DFT results

[r2SCAN+SOC] V₂Ti₂Ta₃C₇ (space group R3̄m, rhombohedral) (remark: doubtful: it includes the strain energy of another functional's geometry): formation energy from the elements = -0.8 eV/atom
[TM] Hf4TiN4 (space group I4/m): N(E) within ~0.2 eV of EF = 0.461 states/eV per atom
[r²SCAN] SrMgPt2Sn (space group I-4m2), (100) surface, 4.3 Å film: surface energy γ = 1.0 J/m^2
[HSE06] Ca2ScO3 (space group Immm) (remark: doubtful: it includes the strain energy of another functional's geometry): formation energy from the elements = -2.9 eV/atom
[HSE06] silicon ditelluride, free-standing 2D crystal: EA = 3.4 eV
[WC] V₂Mg₂SrO₈ (space group R3m, rhombohedral) (remark: doubtful: it includes the strain energy of another functional's geometry): ΔH_mix relative to Sr₃V₂O₈ (R3̄m) and Mg₃V₂O₈ (R3̄m) = 112.1 meV per atom
[BEEF-vdW] PdNiAu2Sn4 (space group P2/m), Ge substituting for Sn (6-fold site), 1 in 16: N(E) within ~0.4 eV of EF = 0.414 states/eV per atom
[GGA-PBEsol] TiZrSiGe (space group Pm, monoclinic), neutral V_{Si} (next to 2 Ge, 3 Ti and 4 Zr), 32-atom supercell: N(E) within ~0.4 eV of EF = 0.532 states/eV per atom
[HSE06] WCrInScO₈ (space group P3m1, trigonal) (remark: doubtful: two programs disagree under PBEsol): mean bond length at the W site for 4-fold coordination = 1.771 Å
[GGA-PBEsol] Sn₄GeTe₅(100) slab (space group I4, tetragonal), 9.8 Å thin film: surface energy γ = 0.3 J/m^2
[GGA-PBEsol] Zn₆MgO₇ (space group R3m, rhombohedral), neutral Hᵢ, 42 atoms per supercell, pure elements as reference: formation enthalpy = 1.2 eV
[GGA-PBEsol] SnIn₂CaTe₄ (space group P2/m, monoclinic): N(E) within ~0.4 eV of EF = 0.432 states/eV per atom